First-principles data

BaINO₆ [Cm] | r2SCAN+rVV10 | formation energy -1.13 eV per atom
potassium sodium silver chloride (KNa₂Ag₂Cl₅) [I4/mmm] | DFT (r2SCAN) | formation energy -1.51 eV per atom
Cl₂HZr [Cmcm] | r2SCAN+rVV10 | formation energy -1.35 eV per atom
B2 AuZn | DFT (r2SCAN) | formation energy -0.22 eV per atom [observed: formation enthalpy = -46.1 kJ/mol, or -0.239 eV/atom (298 K)]
dysprosium aluminum oxide (DyAlO₃) [P6₃/mmc] | DFT (r2SCAN) | formation energy -3.55 eV per atom [observed: DyAlO3 (perovskite, Pnma): formation enthalpy = -1794.6 kJ/mol (298 K)]
LaGaOI2 [P4/nmm] | rev-vdW-DF2 | formation energy -1.86 eV per atom
yttrium aluminum carbide (YAlC) [Cmcm] | DFT (PBEsol) | formation energy -0.44 eV per atom
HMo₂P [P6₃/mmc] | DFT (r2SCAN) | formation energy -0.39 eV per atom